First-principles data

We ran DFT (PBEsol) on In7AlN3Sb5 (P3m1) and found that its ΔEf is 0.21 eV/atom.
When InSc2BN4 (Cm) (-1.5% biaxial strain in the (010) plane) is calculated with DFT (PBEsol), the distance from Sc to its farthest first-shell neighbor is 2.285 Å and the εzz (z normal to the (010) plane) is 2.184 %.